| crystal | space group | system | method | remark | energy of formation [eV/atom] |
|---|---|---|---|---|---|
| HfZr$_4$Se$_{10}$ | C2/m | 2D slab, layer number N = 1 | rVV10 | - | -1.2 |
| Au$_2$Ag$_3$ | C2/m | - | MS-B86bl | doubtful: it includes the strain energy of another functional's geometry | -0.1 |
| Bi$_4$Sb$_2$Se$_9$ | C2/m | - | rev-vdW-DF2 | - | -0.3 |
| MoIr$_2$Rh$_4$Ga | P4/mmm | - | PET-MAD-S 1.6 (machine-learned potential) | - | -0.3 |
| HfRu$_6$Zn | P$\bar{6}$m2 | - | WC | doubtful: it includes the strain energy of another functional's geometry | 0.0 |
| YGaN$_2$ | P3m1 | - | r²SCAN | - | -1.0 |
| tetragonal KRb₃Cl₈F₄ | I4/mmm, #139 | - | GGA-PBEsol | - | -1.4 |
| Al$_2$SnTe | I$\bar{4}$2d | - | r²SCAN | - | -0.2 |